Crystal	Space group	System	Functional	Remark	²⁷Al isotropic hyperfine coupling constant [MHz]	²⁷Al anisotropic hyperfine constant b (A∥ = a + 2b) [MHz]
wurtzite AlN	P63mc	Mg on Al's site next to Y on Al's site, charge +1, spin 1, about C1 symmetry, nucleus: Al with 4 N at 1.86 to 1.94 Å, 4.69 Å from the atom with the most spin	DD-PBE0 on HSE06 geometries	the isotropic part lacks core polarization	-12.9	0.93